{"formula": "the gas-phase insertion CrO2Cl2 + SiH2 → CrO2(SiH2Cl)Cl", "xc": "ωB97X-D3(BJ)", "remark": "a species has a lower, rearranged form", "Hirshfeld charge on Cr in the product [e]": 0.59, "Hirshfeld charge on Si in the product [e]": 0.28}